DFT results

- Ca₂NiCu₃Ge₄ (P-4m2, No. 115): r2SCAN g(EF) 0.46 per eV per atom